Q: What does RPBE+D4 give for interstitial H at the coincidence interface of Si-terminated CoSi2(111) with two sheets of graphene (one solute atom per 1.10 nm², matched at 3:7 surface cells, rotated by 10.9°, graphene strained by 0.1% and 0.1%) (remark: the same calculation in r2SCAN missed its lab check; an idealized interface, with no sites tried inside the graphene)?
A: The change in ideal work of separation per segregant atom, Rice-Wang thermodynamic model, segregant on the CoSi₂ fracture surface (negative if embrittling) is -0.01 eV.

Q: What does ωB97M-V//ωB97X-D3(BJ) give for the gas-phase DEA reaction ClNO + e⁻ → NO + Cl⁻ (remark: not checked against measurements)?
A: The thermodynamic energy threshold E_thr at 0 K is -2.05 eV.

Q: What does optB88-vdW//rev-vdW-DF2 give for Ru(CO)₂(ads) on CO-precovered Ru(0001) with a CO areal density of 7.9 × 10^14 cm⁻² (1.02 nm² cell) (remark: the same calculation in rev-vdW-DF2 missed its lab check on clean surfaces; an adsorbed state may be short-lived)?
A: The formation energy referenced to solid Ru and gas-phase CH₄, H₂O and H₂ is 3.65 eV and the weakening of adsorption relative to the clean surface (positive if weaker) is 0.95 eV.

Task: estimate the HSE06 hybrid DFT result for an O vacancy with added N near the interface of SiO2 on Si0.5Ge0.5(001) strained to Si (0.3 Å into the Si0.5Ge0.5 from interface 1) (remark: one site in one model; not checked against measurements).
Answer: energy required to remove the N atom to a free neutral atom at fixed defect charge 0 5.63 eV, N BE w.r.t. isolated atom (Fermi level at Si₀.₅Ge₀.₅ VB maximum, positive = bound) 5.81 eV, nitrogen binding energy referenced to the isolated atom (Fermi energy at the center of the Si₀.₅Ge₀.₅ bandgap, positive if favorable) 6.18 eV and energy gain on capture of a neutral N atom from vacuum (Fermi level at the Si₀.₅Ge₀.₅ conduction-band minimum, positive if exothermic) 6.55 eV